DFT results

sapphire (Al$_2$O$_3$), Ni at the Al position, ground-state structure at each charge state q by r²SCAN (remark: not checked against measurements) → relaxation volume ΔV$_{rel}$ of the -1 charge state, Fermi energy at the valence band edge 4.5 Å^3, relaxation volume for q = -1, E$_F$ at the CBM -3.5 Å^3
HfO2 in Pca21, F on O's site next to interstitial H, in its lowest form at each charge by r²SCAN (remark: not checked against measurements) → relaxation volume ΔV$_{rel}$ of the 0 charge state 2.8 Å^3, strain derivative of the formation energy in charge state 0 under tensile biaxial strain in the (001) plane -10 meV/%, formation energy change per unit tensile strain under [100] uniaxial stress, defect charge 0 11 meV/%
monoclinic Ga$_2$O$_3$, Li at the Ga position next to Cl at the O position, ground-state structure at each charge state q by HSE06 (remark: not checked against measurements) → relaxation volume ΔV$_{rel}$ of the +1 charge state, Fermi energy at the valence band edge 10.9 Å^3, relaxation volume for q = +1, E$_F$ at the CBM 18.3 Å^3
Si, interstitial Mo atom, ground-state structure at each charge state q by HSE06 → relaxation volume ΔV$_{rel}$ of the 0 charge state 2.8 Å^3, strain derivative of the formation energy in charge state 0 under tensile biaxial strain in the (001) plane -21 meV/%, formation energy change per unit tensile strain under [110] uniaxial stress, defect charge 0 -10 meV/%
ordered Hf$_{0.5}$Zr$_{0.5}$O$_2$ in No. 7, missing Hf atom next to W at the Hf position, alloy with ordered site occupancies, energetically preferred defect structure taken separately for each charge by r²SCAN (remark: not checked against measurements) → relaxation volume ΔV$_{rel}$ of the -3 charge state, Fermi energy at the valence band edge 5.8 Å^3, relaxation volume for q = -3, E$_F$ at the CBM -0.5 Å^3
Ga1 In1 O4 Zn1 in No. 10, N at the O position next to Al at the Ga position, cation-ordered structure, lowest-energy configuration for each charge state by DD-r2SCAN (remark: the pair may not be bound; not checked against measurements) → relaxation volume ΔV$_{rel}$ of the 0 charge state -0.8 Å^3
Ni in No. 225, H$_{\mathrm{i}}$ diffusion, FM order, highest TS for 3D diffusion, CN(H–Ni) = 3 by RPBE (remark: rough, from a coarse k-mesh) → relaxation volume ΔV$_{rel}$ 3.3 Å^3
4H-SiC in No. 186, interstitial Fe atom, ground-state configuration along the migration path by r²SCAN (remark: a rival form or path lies close; not checked against measurements) → relaxation volume ΔV$_{rel}$ of the 0 charge state 9.8 Å^3
diamond (C), Cu at a substitutional site, ground-state structure at each charge state q by HSE06 → relaxation volume ΔV$_{rel}$ of the 0 charge state 8.9 Å^3, strain derivative of the formation energy in charge state 0 under tensile biaxial strain in the (001) plane -458 meV/%, formation energy change per unit tensile strain under [110] uniaxial stress, defect charge 0 -227 meV/%
β-Si3N4 in P63/m, interstitial Ca, in the lowest form on its migration path by r²SCAN (remark: not checked against measurements) → relaxation volume ΔV$_{rel}$ of the +2 charge state, Fermi energy at the valence band edge 4.7 Å^3, relaxation volume for q = +2, E$_F$ at the CBM 9.3 Å^3
Al1 N1, Si at the Al position next to Mg at the Al position, ground-state structure at each charge state q by HSE06 (remark: not checked against measurements) → relaxation volume ΔV$_{rel}$ of the 0 charge state 1.0 Å^3, strain derivative of the formation energy in charge state 0 under tensile biaxial strain in the (001) plane -34 meV/%, strain derivative of the defect formation energy for uniaxial stress along [100] (tensile strain positive), charge state 0, minimum over defect orientations -22 meV/%, rate of change of the formation energy with uniaxial-stress tensile strain along [100], q = 0, highest value over orientations -7 meV/%
Al1 Ru1 in No. 221, interstitial N atom by r²SCAN → relaxation volume in a 216-site supercell 7.3 Å^3, shortest defect–Al distance 1.83 Å, Bader charge of the N defect atom -1.76 e
wurtzite GaN in P63mc, Ti on Ga's site, in its lowest form at each charge by HSE06 (remark: not checked against measurements) → relaxation volume ΔV$_{rel}$ of the 0 charge state 3.4 Å^3, strain derivative of the formation energy in charge state 0 under tensile biaxial strain in the (001) plane -90 meV/%, strain derivative of the defect formation energy for uniaxial stress along [100] (tensile strain positive), charge state 0, minimum over defect orientations -37 meV/%, rate of change of the formation energy with uniaxial-stress tensile strain along [100], q = 0, highest value over orientations -18 meV/%
rock-salt ZrN in Fm-3m, C on N's site next to a vacancy of N, in the lowest form on its migration path by PBEsol (remark: a rival form or path lies close; not checked against measurements) → relaxation volume ΔV$_{rel}$ 2.2 Å^3
Al1 Zr3 in No. 221, interstitial O atom by r²SCAN → relaxation volume in a 216-site supercell 6.2 Å^3, shortest defect–Zr distance 2.25 Å, Bader charge of the O defect atom -1.55 e
monoclinic ZrO$_2$, Y at the Zr position, ground-state structure at each charge state q by HSE06 (remark: not checked against measurements) → relaxation volume ΔV$_{rel}$ of the -1 charge state, Fermi energy at the valence band edge 6.4 Å^3, relaxation volume for q = -1, E$_F$ at the CBM 7.0 Å^3, linear strain dependence of the formation energy under in-plane biaxial tension on (001), defect charge -1, Fermi level pinned at the valence band edge -152 meV/%, strain coefficient of the formation energy for uniaxial stress along [100], tension positive, charge state q = -1, E$_F$ = VBM -71 meV/%